Calculated properties

The (Cl_C–B_C) defect complex in 4H-silicon carbide (#186) (4H polytype, charge +1, spin 1/2, on the hexagonal site of C and the quasi-cubic site of C, about Cs symmetry, nucleus: Cl with 4 Si at 2.24 to 2.49 Å, part of the defect, 2.49 Å from the atom with the most spin) was studied in DFT-HSE06 (remark: the isotropic part lacks core polarization; in a test radical the isotropic part was over 25% off the all-electron value), where its ³⁵Cl isotropic hyperfine coupling constant equals 50.7 MHz and its anisotropic HFCC b for ³⁵Cl (A∥ = a_iso + 2b) equals 1.43 MHz.
The (Mg_Ga–Cl_O) defect complex in β-gallium(III) oxide (#12) (charge +1, spin 1/2, on the O site with 3 Ga at a mean 1.91 Å and the Ga site with 6 O at a mean 2.00 Å, about C1 symmetry, nucleus: Cl with 2 Ga at 2.24 to 2.40 Å and 1 Mg at 2.40 Å, part of the defect, 3.14 Å from the atom with the most spin) was studied in DD-PBE0 on HSE06 geometries (remark: the isotropic part lacks core polarization), where its ³⁵Cl isotropic hyperfine coupling constant equals -0.94 MHz and its anisotropic HFCC b for ³⁵Cl (A∥ = a_iso + 2b) equals 0.17 MHz.